First-principles data

r2SCAN meta-GGA predicts that Ag2HgGeS4 [No. 82] has a m_e* of 0.12 m0.
r2SCAN meta-GGA predicts that Ca2MgPd2 [Immm] (+2.4% biaxial strain in the (001) plane) has a minimum optical phonon frequency ω_min at the Γ point (imaginary modes negative) of 96.44 1/cm.
r²SCAN+rVV10 predicts that the Mg-Ag-Zn compound MgAg2Zn3 [No. 191] has a cell volume per atom of 16.9 Å3/atom.
DFT-LDA gives SrMgCdN2 [I4mm] a cell volume per atom of 16.5 Å3/atom.
MACE-MPA-0 (machine-learned potential) predicts that the Ca-Ni-Pt-Al compound CaNi2PtAl2 [No. 65] has an E_form of -0.70 eV per atom.
GGA-PBEsol gives BaSr3S4 (barium strontium sulfide) [No. 65] a minimum optical phonon frequency ω_min at the Γ point (imaginary modes negative) of 76.49 1/cm, an orientationally averaged electronic relative permittivity ε_r,∞ of 4.907, a direction-averaged lattice contribution to the thermal conductivity at 300 K of 6.065 W/mK, an isotopically pure lattice thermal conductivity κ_pure at 300 K, averaged over x, y and z of 6.099 W/mK and a directionally averaged long-wavelength refractive index of 2.215.
r2SCAN meta-GGA predicts that Li2PtH6 (lithium platinum hydride) [No. 225] (under biaxial strain of +2.4% in the (001) plane) has a strain energy of 2.003 meV atom⁻¹ and a direction-averaged in-plane stress σ_ip (positive for tension) of 1.548 GPa.
MS2 predicts that the La-Ag-Zn compound LaAgZn2 [No. 216] (fixed ScAgZn2 cell) has an average DOS within approximately ±0.2 eV of the Fermi level of 0.280 states/eV per atom and an average v_F of 5.621 10⁵ m/s.
r2SCAN meta-GGA gives CaPdTe (calcium palladium telluride) [No. 187] (fixed SrPdTe cell) a product of resistivity and electron mean free path in the ab plane of 70.86 10⁻¹⁶ Ω m² and a c-axis resistivity–mean free path product of 71.97 10⁻¹⁶ Ω m².
HSE06 hybrid DFT gives TaRh2Al [P4/mmm] an average DOS within approximately ±0.2 eV of the Fermi level of 0.344 states/eV per atom and an average v_F of 8.754 10⁵ m/s.
HSE06 hybrid DFT gives MgCdZn4Se2Te4 [C222] (+1.2% shear strain between [100] and [010]) a theoretical energy band gap of 2.06 eV.
r2SCAN meta-GGA gives tetragonal BaWO4 (under biaxial strain of +1% in the (001) plane) a cell volume per atom of 17.0 Å3/atom.
HSE06 hybrid DFT predicts that TiAu4 [I4/m] has a cell volume per atom of 16.9 Å3/atom.
HISS predicts that ZrCoZn [Cmcm] (remark: without LO-TO splitting) has a highest optical phonon frequency at Γ of 260 1/cm.
PET-OMAD-S (machine-learned potential) predicts that TaWCr2 [Fm-3m] has a K_0 of 245 GPa.
HSE06 hybrid DFT predicts that L1₁-ordered PtCu has a cell volume per atom of 13.7 Å3/atom.